HSE06 hybrid DFT predicts that trigonal WVCN [P3m1] (remark: doubtful: it includes the strain energy of another functional's geometry) has a ΔHf of -0.63 eV/atom.